Crystal, Space group, Functional, Remark, Formation energy referenced to the P4̄3m phases of AgBC₄N₄ and AgBC₄P₄ [meV/atom]
AgBC4P2N2, Cmm2, HSE06, doubtful: it includes the strain energy of another functional's geometry, -30.26